First-principles data

Q: What does DFT-r2SCAN give for the L21 AlHfRh2(110) surface?
A: The adsorption energy of the undissociated CH4 molecule with the r²SCAN meta-GGA is -0.27 eV.